First-principles data

r2SCAN+rVV10 run on clean Pt(111), dicarbonyl(cyclopentadienyl)(ethyl)ruthenium adsorbed, 1.07 nm² cell (remark: its electronic state is in doubt) finished: shortest distance from the molecule's C to the surface's Pt = 1.98 Å, shortest distance from the molecule's Ru to the surface's Pt = 2.93 Å, elongation of the molecule's most stretched Ru-C bond on adsorption = 10 %, net Bader charge of the adsorbed molecule = 0.19 e